Simulation summary

[r2SCAN] HfO₄Pt in Cmmm: bulk modulus B = 243 GPa
[r²SCAN+rVV10] Ge₅SSeTe₃ in R3m: crystallographic density Dx = 5.72 g/cm³, energy relative to the most stable decomposition products = 70 meV per atom, cohesive energy per atom = 3.42 eV per atom
[r2SCAN] BO₄Ta in I4₁/a, gap: HSE06, wavelength: 400, thickness: 500: theoretical EP at the smallest direct gap = 1.93 eV
[r²SCAN+rVV10] Al₂Be₂O₇Sr₂ in R3̄m: theoretical VBM–CBM gap = 3.76 eV
[strained cells' stresses (r²SCAN+rVV10)] Au₃Sb₄Sc₂Y in I4̄2d, temperature: 600, bands: hse06, carriers: holes, doping: 19: longitudinal (P-wave) modulus fed into AMSET = 144 GPa
[r²SCAN+rVV10] BFS in P6₃mc, temperature: 300, grain: 20: c-axis κ_lat at 300 K from first-principles Boltzmann transport (r²SCAN) = 1.26 W m⁻¹ K⁻¹
[r²SCAN+rVV10] BaSe₃ in P4̄2₁m: G = 23 GPa, Young's modulus = 58 GPa
[Boltzmann equation in PBEsol] ThIrSb in F-43m, temperature: 300: isotropic average of κph at T = 300 K from the Peierls-Boltzmann equation at the PBEsol level = 2.03 W m⁻¹ K⁻¹, lattice thermal conductivity along the least conductive direction at 300 K (BTE, PBEsol) = 2.03 W m⁻¹ K⁻¹, ratio of κph in the most conductive direction to that in the least conductive (300 K, Boltzmann equation, PBEsol) = 1.00, average phonon linewidth-to-frequency ratio at 300 K from the Boltzmann transport equation with PBEsol = 3.89 %, interband tunnelling share of κ_lat at 300 K (Boltzmann equation, PBEsol functional) = 6.88 %
[HSE06] K2GdScS4 in P2/m: theoretical VBM–CBM gap = 2.81 eV
[rev-vdW-DF2] Cs2KSbF6 in I4/m: enthalpy of formation = -2.74 eV per atom
[r2SCAN] (101̄0) Co₂Ga₃Li surface in P3̄m1: work function = 3.44 eV
[HSE06] N₂O₅Zr₄ in P1: theoretical VBM–CBM gap = 3.44 eV
[r2SCAN] Ca₂LuSSe₂ in P3̄m1: bulk modulus B = 67 GPa
[r²SCAN with the coupling to phonons] TmTa2B6 in P6/mmm: electronic heat capacity coefficient γel (r2SCAN functional) = 5.88 mJ/(mol K²)
[r²SCAN+rVV10] Ag₂Cs₂Cu₂TaTe₈V in P2: atomic volume = 36.3 Å³/atom
[r2SCAN] (101) Ba₈HfO₂₄Ti₇ surface in I4mm: surface energy σ = 1.30 J/m²